Simulation summary

compound; system; theory; remark; ¹⁷O QCC (C_Q) [MHz]; EFG asymmetry parameter η
underdense amorphous InGaZnO₄ of density 5.53 g/cm³; "O atom (neighbours Ga at 1.89 Å (which has 4 O), Zn at 1.89 Å (3 O), Zn at 2.08 Å (4 O), In at 2.28 Å (5 O); 2.64 Å from the defect) at an O vacancy holding one H (charge +1; as H on metal; the missing O was bonded to 2 In and 1 Zn; nearest metals In at 2.1 Å, In at 2.1 Å, Zn at 2.7 Å, Zn at 3.6 Å and Zn at 3.6 Å)"; LAK on r2SCAN geometries; "such values missed their lab check; a learned potential made the glass"; 2.15; 0.76